| crystal | space group | system | theory | result | experiment |
|---|---|---|---|---|---|
| CaLaIr4 | F-43m | no spin | r2SCAN meta-GGA | theoretical density 14.19 g cm⁻³; crystal binding energy relative to isolated atoms 6.41 eV/atom; total DOS at the Fermi energy 1.06 per eV per atom | - |
| lead magnesium tungstate | Cm | - | r²SCAN+rVV10 | theoretical density 8.92 g cm⁻³; crystal binding energy relative to isolated atoms 5.46 eV/atom | Pb2MgWO6 (C2221): density 9190 kg/m³ |